Simulation summary

MnO2 [Pnnm] (under uniaxial strain of +1% in the [001] direction) was studied in MACE-MPA-0 (machine-learned potential) (remark: doubtful), where its total energy per atom referenced to zero strain equals 0.825 meV per atom and its uniaxial stress (tension positive) equals 2.736 GPa.
GeSi2O6 [C2] (under uniaxial strain of -2% in the [001] direction) was studied in PBE, where its total energy per atom referenced to zero strain equals 1.500 meV per atom and its uniaxial stress (tension positive) equals -1.739 GPa.